| formula | symmetry | method | remark | result |
|---|---|---|---|---|
| V2Mo2C3 | C2/m | r²SCAN | - | stiffness coefficient c11 487 GPa; stiffness coefficient c12 157 GPa; stiffness coefficient c13 164 GPa; stiffness coefficient c22 474 GPa; stiffness coefficient c23 94.9 GPa; stiffness coefficient c33 526 GPa |
| Ca2Pt2Si | C2/c | r²SCAN | - | stiffness coefficient c46 7.6 GPa |
| Y5HfP6 | C2/m | r²SCAN | - | stiffness coefficient c44 85.7 GPa; stiffness coefficient c55 84.9 GPa; stiffness coefficient c66 70.6 GPa; stiffness coefficient c15 -20.4 GPa; stiffness coefficient c25 21.2 GPa; stiffness coefficient c35 0.2 GPa |
| ordered Mg0.25Zn0.75F2 | Cm | r²SCAN | - | stiffness coefficient c44 15.4 GPa; stiffness coefficient c55 12.4 GPa; stiffness coefficient c66 12.9 GPa; stiffness coefficient c15 4.5 GPa; stiffness coefficient c25 -3.5 GPa; stiffness coefficient c35 1.4 GPa |
| Sr2PdPtGa4 | Amm2 | r²SCAN | - | stiffness coefficient c44 18.4 GPa; stiffness coefficient c55 23.7 GPa; stiffness coefficient c66 50.2 GPa |
| Ti7Sn4 | R-3m | r²SCAN | - | stiffness coefficient c11 175 GPa; stiffness coefficient c12 60.0 GPa; stiffness coefficient c13 58.9 GPa; stiffness coefficient c33 238 GPa; stiffness coefficient c44 34.4 GPa; stiffness coefficient c14 -18.0 GPa |
| Pt2TiGa | Pmmn | r²SCAN | - | stiffness coefficient c11 293 GPa; stiffness coefficient c12 105 GPa; stiffness coefficient c13 189 GPa; stiffness coefficient c22 432 GPa; stiffness coefficient c23 129 GPa; stiffness coefficient c33 307 GPa |
| LaY5Al4 | P4/mmm | r²SCAN | - | stiffness coefficient c11 79.1 GPa; stiffness coefficient c12 34.7 GPa; stiffness coefficient c13 41.5 GPa; stiffness coefficient c33 65.1 GPa; stiffness coefficient c44 51.7 GPa; stiffness coefficient c66 53.6 GPa |
| YRh2Ge2 | P4/nmm | r²SCAN | - | stiffness coefficient c11 211 GPa; stiffness coefficient c12 112 GPa; stiffness coefficient c13 131 GPa; stiffness coefficient c33 211 GPa; stiffness coefficient c44 47.8 GPa; stiffness coefficient c66 48.1 GPa |
| BaRhSiN | P4/nmm | r²SCAN | - | stiffness coefficient c11 161 GPa; stiffness coefficient c12 81.7 GPa; stiffness coefficient c13 79.6 GPa; stiffness coefficient c33 159 GPa; stiffness coefficient c44 40.7 GPa; stiffness coefficient c66 79.8 GPa |
| Sr3WN4 | Pmn21 | r²SCAN | - | stiffness coefficient c44 38.7 GPa; stiffness coefficient c55 41.5 GPa; stiffness coefficient c66 3.9 GPa |
| Y4ZnSe3 | I4/mmm | r²SCAN | - | stiffness coefficient c11 182 GPa; stiffness coefficient c12 24.5 GPa; stiffness coefficient c13 21.1 GPa; stiffness coefficient c33 171 GPa; stiffness coefficient c44 30.3 GPa; stiffness coefficient c66 29.4 GPa |
| Rb2Fe(SO4)2·6H2O | P21/c | r2SCAN+U | - | stiffness coefficient c44 9.5 GPa; stiffness coefficient c55 14.1 GPa; stiffness coefficient c66 6.9 GPa; stiffness coefficient c15 -6.6 GPa; stiffness coefficient c25 1.1 GPa; stiffness coefficient c35 -3.3 GPa |
| La4Ir2In5 | P2/m | r²SCAN | - | stiffness coefficient c44 34.9 GPa; stiffness coefficient c55 24.5 GPa; stiffness coefficient c66 29.0 GPa; stiffness coefficient c15 -5.9 GPa; stiffness coefficient c25 -1.1 GPa; stiffness coefficient c35 5.4 GPa |
| Ni4AuZn5 | P4/mmm | r²SCAN | - | stiffness coefficient c11 237 GPa; stiffness coefficient c12 103 GPa; stiffness coefficient c13 146 GPa; stiffness coefficient c33 171 GPa; stiffness coefficient c44 68.6 GPa; stiffness coefficient c66 67.4 GPa |
| Zr4Zn2S | C2/m | r²SCAN | - | stiffness coefficient c11 134 GPa; stiffness coefficient c12 109 GPa; stiffness coefficient c13 78.0 GPa; stiffness coefficient c22 159 GPa; stiffness coefficient c23 103 GPa; stiffness coefficient c33 200 GPa |
| Ba2In2Bi5 | P4/mmm | r2SCAN+rVV10 | - | stiffness coefficient c11 48.1 GPa; stiffness coefficient c12 43.4 GPa; stiffness coefficient c13 36.5 GPa; stiffness coefficient c33 50.8 GPa; stiffness coefficient c44 16.4 GPa; stiffness coefficient c66 15.4 GPa |
| HfRhPdCu | Pmmm | r²SCAN | - | stiffness coefficient c44 113 GPa; stiffness coefficient c55 96.8 GPa; stiffness coefficient c66 113 GPa |
| Co2Ga | Pnma | r²SCAN | - | stiffness coefficient c11 286 GPa; stiffness coefficient c12 143 GPa; stiffness coefficient c13 52.0 GPa; stiffness coefficient c22 213 GPa; stiffness coefficient c23 150 GPa; stiffness coefficient c33 284 GPa |
| NaGaTe2 | I4/mcm | r2SCAN+rVV10 | - | stiffness coefficient c11 32.5 GPa; stiffness coefficient c12 29.2 GPa; stiffness coefficient c13 10.3 GPa; stiffness coefficient c33 80.8 GPa; stiffness coefficient c44 12.9 GPa; stiffness coefficient c66 17.0 GPa |
| Cu7Ag | C2/m | r²SCAN | - | stiffness coefficient c46 11.6 GPa |
| IrOF2 | Pca21 | r2SCAN+rVV10 | elastically unstable | stiffness coefficient c44 -4.9 GPa; stiffness coefficient c55 107 GPa; stiffness coefficient c66 10.5 GPa |
| LaSnGe | Cmcm | r²SCAN | - | stiffness coefficient c44 3.3 GPa; stiffness coefficient c55 49.6 GPa; stiffness coefficient c66 10.6 GPa |
| Ba3Au4Zn2 | C2/m | r²SCAN | - | stiffness coefficient c44 14.0 GPa; stiffness coefficient c55 16.1 GPa; stiffness coefficient c66 14.4 GPa; stiffness coefficient c15 -6.2 GPa; stiffness coefficient c25 -9.1 GPa; stiffness coefficient c35 -7.2 GPa |